Calculated properties

Calculations on polar orthorhombic ZrO2 (space group Pca2_1) with 3.12% of the cations replaced by Ba and 3.12% by W (0 GPa, Zr30BaWO64 quasirandom supercell, single configuration, single domain, 1-axis on the long axis, 3-axis on the polarization vector as defined from cubic fluorite) with PBEsol (remark: not checked against measurements) yield a C11 of 305 GPa, a C22 of 350 GPa, a C33 of 328 GPa, a C23 of 124 GPa, a C13 of 93 GPa and a C12 of 126 GPa.

Calculations on a Hf atom (in C6H18HfN3; bonded to 3 N, and to 2 O of the surface) of the adsorbed product of the step Hf(NMe2)4 → Hf(NMe2)3* + NMe2* on p(2×1)-O/W(110) (0.5 ML, threefold hollow) (surface coverage 0.88 nm⁻²) with r2SCAN ΔSCF on r2SCAN+rVV10 geometries (remark: its lab check passed, but had no case like this; its calibration, in a metal, may not carry over; the product may have lower forms; less sure for a transition metal in a compound) yield a Hf 4f7/2 BE (vs. EF, one-point calibration to experiment) of 15.62 eV.

With r²SCAN, we obtain for a defect pair of a nitrogen self-interstitial and a scandium-on-gallium substitution in wurtzite gallium mononitride (charge 0, C1 but nearly Cs symmetry, atom: the defect's N, with 1 N, 1 Ga and 1 Sc as neighbours) a largest principal self-force constant with all other atoms frozen of 56.3 eV/Å², an on-site force constant along the intermediate principal axis (all other atoms fixed) of 22.0 eV/Å² and an on-site force constant along the softest direction (all other atoms fixed) of 1.06 eV/Å².

With r2SCAN+rVV10, we obtain for F/Ag(100) (single adatom) (remark: this method missed its lab check on barriers) a ΔE_hop, easy direction of 0.195 eV.

With HSE06-D3(BJ)//r2SCAN+rVV10 with a CCSD(T) cluster correction, we obtain for the etch step (*Si)SiH2F + H(g) → *Si• + SiH3F(g) (H• breaking the last Si-Si back bond) on Si(111):H (1 H per top Si) (periodic slab with a lateral area of 1.15 nm²) (remark: this method missed its lab check on barriers; no saddle was found; semilocal DFT tends to lower or remove radicals' barriers) an overall Ea (max. rise from any state to a later one, incl. desorption) of 0.22 eV.

With HSE06, we obtain for Mn on Hf's site in HfZrO4 (Pc) (polar orthorhombic phase, Hf and Zr in alternate (001) planes, charge -1, spin 2, about C1 symmetry, nucleus: Zr with 7 O at 2.04 to 2.25 Å, 3.37 Å from the atom with the most spin) (remark: hardly checked against measurements for such a metal; the isotropic part is numerically unsure by about 3 MHz; the isotropic part lacks core polarization) an a_iso(⁹¹Zr) of -1.68 MHz.

With PBEsol on HSE06 geometries, we obtain for interstitial C (charge 0; 1.0 Å into the amorphous SiO2 from the interface; nearest its centre are C at 0.0 Å, O at 1.1 Å and C at 1.3 Å) in a stack of SiO2/4H-SiC(1-100) interface (remark: atoms' shifts narrowly missed their lab check; one small model of the interface; includes a wider rearrangement of the stack; atoms move off their sites) a defect-induced Si 2p BE shift without final-state effects (one atom 3.5 Å from the defect center, higher signed value of the 2 site types there) of 0.14 eV, an initial-state C 1s binding energy shift due to the defect, for a single atom 3.5 Å from the defect centre of -0.08 eV and an initial-state O 1s binding energy shift due to the defect, for a single atom 3.6 Å from the defect centre of 0.12 eV.

With r²SCAN, we obtain for P substituting for Al at the Σ5 (210)[001] symmetric tilt grain boundary in CsCl-type NiAl (one solute atom per 0.73 nm²) (remark: not checked against measurements) an E_seg at the most stable segregation site, relative to a substitutional site in bulk NiAl (negative if bound) of -1.06 eV.

With optB88-vdW//rev-vdW-DF2, we obtain for SiFN(CH3)2(ads) → SiN(CH3)2(ads) + F(ads) on HfSi(210) (Si termination, b < c < a setting) (remark: the same calculation in rev-vdW-DF2 missed its lab check) an activation energy (Ea) relative to the adsorbed reactant state of 0.54 eV.

With r²SCAN, we obtain for an O vacancy with 2 Al in place of 2 Hf beside it near the interface of amorphous HfO2 on amorphous InGaZnO4 (5.7 Å into the amorphous HfO2 from interface 1) (remark: one site in one model; shallow levels aren't counted; the defect moves or rebonds away from this site; includes a wider rearrangement of the stack) a stable charge state q at EF = EV (amorphous InGaZnO4) of 2 e and a thermodynamically stable charge state for EF at the a-InGaZnO4 CBM of 0.00 e.

With r2SCAN on HSE06 geometries, we obtain for a defect pair of the hydrogen interstitial and an indium-on-hafnium substitution in monoclinic hafnium(IV) oxide (P21/c) (charge +1, spin 1/2, about C1 symmetry, nucleus: H with 1 O at 0.97 Å and 1 Hf at 2.40 Å, part of the defect, 2.88 Å from the atom with the most spin) a ¹H Fermi contact coupling of -0.51 MHz, a T(¹H) (A∥ = A_iso + 2T) of 2.03 MHz and an integrated spin magnetization in the atom's Voronoi volume of -0.001 electrons.

Calculations on interstitial hydrogen near the SiO2-on-Si0.75Ge0.25(110) interface, Si0.75Ge0.25 strained to Si (0.3 Å into the Si0.75Ge0.25 from interface 1, 2 Si neighbours at charge +1, 1 Si at charge -1) with r²SCAN (remark: one site in one model; the same calculation in HSE06 missed its lab check) yield a trap energy ET − EV for the +1/-1 transition, with respect to the Si0.75Ge0.25 valence band of 0.28 eV.

With harmonic transition-state theory on optB88-vdW//rev-vdW-DF2, we obtain for the reaction CoCp2* → Co(Cp)* + (Cp)* on Co/Si-terminated CoSi(100) precovered with 6.4 Cl per nm² (simulation cell of 1.56 nm² in the surface plane) (remark: the same calculation in rev-vdW-DF2 missed its lab check on clean surfaces' barriers; any barrier to entering the layer is left out; DFT didn't follow the whole path; may be too fast, as any rise to the separated fragments isn't counted) a log10(reaction probability per collision from the gas) at 300 °C, site blocking by the layer ignored of -5.9.

With PBEsol, we obtain for the band of the rock of CH3 bonded to Si (mixed with the antisymmetric Si-C stretch of CH3 bonded to Si; the lower in wavenumber of 2 such; one mode per cell) at the reacting site after the step O-H* + SiMe3(OEt) → O-SiMe2(OEt)* + CH4 on amorphous SiO2 surface with 4.1 OH groups per nm² (lateral cell size 1.5 nm²) (remark: such values missed their lab check in r2SCAN+rVV10; one small patch, and a learned potential made the glass; the product may have lower forms) a band position (harmonic approximation) of 666 cm-1.

With r²SCAN, we obtain for an O atom (bonded to 3 Ga; 4.00 Å from the defect) at an O vacancy (charge 0; the missing O was bonded to 1 In and 2 Ga; nearest metals Ga at 1.6 Å, Ga at 2.1 Å, In at 2.2 Å, Ga at 3.0 Å and Ga at 3.3 Å) in amorphous In-Ga oxide (In:Ga = 1:5) (remark: not checked against measurements; a learned potential made the glass; with the core hole its sign may differ) an O 1s binding energy shift in the initial-state approximation, relative to the O mean in the pristine film of 0.37 eV and an initial-state contribution to the O 1s binding energy shift, referenced to the same atom with no defect present of 0.13 eV.

With r2SCAN+rVV10, we obtain for the AbC BcA-stacked HfSSe/HfS2 heterobilayer with HfSSe on top, ordered Se-Hf-S from the bottom (stacking listed bottom to top, anions in uppercase, layers strained to a common in-plane lattice constant) (remark: not checked against measurements) a total energy relative to the AbC AbC-stacked bilayer of 20.22 meV per unit cell, an interlayer separation measured between the facing planes of atoms of 3.217 Å, an electrostatic potential offset between vacuum plateaus (top minus bottom) of 52.3 mV, an interlayer shear mode frequency in the rigid-layer approximation of 10.4 cm-1, an interlayer breathing mode frequency in the rigid-layer approximation of 28.6 cm-1 and an interlayer electron transfer (bottom to top) of -0.54 ×10¹² cm⁻².